Simulation summary

PBEsol run on Pd5Ge (space group C2/m), Pt substituting for Pd (next to 2 Ge and 9 Pd), 1 in 30 finished: mean density of states in a window of roughly ±0.4 eV centred on EF = 0.762 states/eV per atom
Hartree-Fock run on CsCuTiSe3 (space group P21/m) finished: onset of the high-absorption region (α ≥ 10/μm) = 7.080 eV, reflectance (589 nm) = 12.09 %, n(589 nm) = 2.066, extinction coefficient at 589 nm = 0.000, n(193 nm) = 2.515, extinction coefficient at 193 nm = 0.000